DFT results

[HSE] LiNO3 [R-3c]: computed bandgap = 5.19 eV
[the relaxation of a second structure type (r2SCAN)] zincblende beryllium selenide [F4̄3m, cubic]: DFT bandgap shift ΔEg on going to the rocksalt phase = -2.81 eV, ΔV/V for the transformation to the NaCl-type structure = -13.5 %
[r²SCAN] 2H-niobium disulphide [P6₃/mmc, hexagonal]: total magnetic moment per atom = 0.00 Bohr magnetons per atom
[r2SCAN+U] LaMo2O6 [P21]: total magnetic moment per atom = 0.00 Bohr magnetons per atom
[r2SCAN+U+rVV10] K2Cu(SeO4)2·6H2O [P21/c] (remark: the magnetic order is undecided): site magnetic moment (max.) = 0.78 μ_B, saturation magnetic polarisation Js = 0.04 T, energy by which FM order is favored over the best competing order = 0.0 meV per magnetic atom
[r²SCAN] Ta₅B₆ [Cmmm, orthorhombic]: G = 228 GPa, Young's modulus (Y) = 549 GPa
[r²SCAN] W₂Al [P4₂/mnm, tetragonal]: crystal density = 14.41 g cm⁻³, energy relative to the most stable decomposition products = 50 meV/atom, cohesive energy (E_coh) = 6.56 eV atom⁻¹, DOS at the Fermi level = 0.46 per eV per atom
[r²SCAN] Zr3TaC4 [Pm-3m]: total magnetic moment per atom = 0.00 Bohr magnetons per atom
[GGA-PBEsol] La₂Rh₆B [Fm3̄m, cubic]: bulk modulus = 176 GPa
[r²SCAN] L12 trititanium aluminide (remark: the crystal is unstable): −ΔE_rxn for H₂ uptake = 1.91 eV per molecule
[r²SCAN] (210) MnGa₂ surface [P4/mmm, tetragonal] (remark: perhaps lowered by a distortion): surface formation energy = 1.12 J m⁻²
[r²SCAN] calcite-type GaBO3 [R-3c]: computed bandgap = 5.03 eV
[r2SCAN+rVV10] (001) Te₃Se surface [C2/m, monoclinic]: workfunction = 4.92 eV
[HSE] K₃PtH₅ [P4/mbm, tetragonal]: computed bandgap = 4.16 eV
[HSE] BiInS2 [P21/m]: computed bandgap = 0.00 eV
[r²SCAN] (101) Pd₃Ge surface [I4/mcm, tetragonal]: workfunction = 4.85 eV